First-principles data

* (01-18) BiIn2BaSb surface in #166: r2SCAN+rVV10 valence band maximum below the vacuum level 3.82 eV
* (201) LiFe2O5B surface in #55: r2SCAN+U valence band maximum below the vacuum level 6.14 eV
* SbAsS3 in Pnma, (001) surface: r2SCAN+rVV10 valence band maximum below the vacuum level 5.70 eV
* (111) Zn6SbAs3 surface in #206: r2SCAN+rVV10 valence band maximum below the vacuum level 4.78 eV
* (01-18) TlRb3At4 surface in #166: r2SCAN+rVV10 valence band maximum below the vacuum level 5.30 eV
* (100) MoZrO5 surface in #15: DFT-r2SCAN valence band maximum below the vacuum level 7.55 eV
* CaC2 in P-1, (12-1) surface: DFT-r2SCAN valence band maximum below the vacuum level 3.24 eV
* TiSe5 in Cmcm, (010) surface: r2SCAN+rVV10 valence band maximum below the vacuum level 4.89 eV
* Fe4Al2O9 in P-3c1, (0001) surface: DFT-r2SCAN valence band maximum below the vacuum level 7.02 eV
* MgTiO2 in R-3m, (10-14) surface: DFT-r2SCAN valence band maximum below the vacuum level 1.55 eV
* (101) BaHg2As2O8 surface in #2: DFT-r2SCAN valence band maximum below the vacuum level 7.05 eV
* (010) BeMgSiO4 surface in #7: DFT-r2SCAN valence band maximum below the vacuum level 7.10 eV
* AlSbO4 (aluminum antimonate) in #65, (100) facet: DFT-r2SCAN valence band maximum below the vacuum level 8.06 eV
* (010) manganese orthosilicate olivine surface: r2SCAN+U valence band maximum below the vacuum level 4.52 eV
* Li2GeS3 (lithium metathiogermanate) in #36, (100) facet: DFT-r2SCAN valence band maximum below the vacuum level 6.21 eV
* (11-20) Be5CaP4 surface in #160: DFT-r2SCAN valence band maximum below the vacuum level 4.45 eV
* MgTe (magnesium telluride) in #194, (0001) facet: r2SCAN+rVV10 valence band maximum below the vacuum level 5.18 eV
* (010) ZrMg2B4O10 surface in #7: DFT-r2SCAN valence band maximum below the vacuum level 7.32 eV
* BeB2O4 in Pna21, (100) surface: DFT-r2SCAN valence band maximum below the vacuum level 7.37 eV
* (100) CuLuO3 surface in #62: r2SCAN+U valence band maximum below the vacuum level 6.33 eV
* (010) AlCuCs4Te4 surface in #23: DFT-r2SCAN valence band maximum below the vacuum level 2.86 eV
* (001) Mo3LaBa3O12 surface in #2: r2SCAN+U valence band maximum below the vacuum level 2.84 eV
* (001) MoLiO2 surface in #141: r2SCAN+U valence band maximum below the vacuum level 3.38 eV
* SrNiO2 in Cmcm, (010) surface, no spin: r2SCAN+U valence band maximum below the vacuum level 3.12 eV